DFT results

Task: estimate the HISS+SOC result for RhIn6 (P4/mmm) (on the lattice of NiIn6).
Answer: theoretical band gap 0.00 eV

Q: What does TM give for RbCsAgAu3P2 (Cm)?
A: The theoretical band gap is 0.93 eV.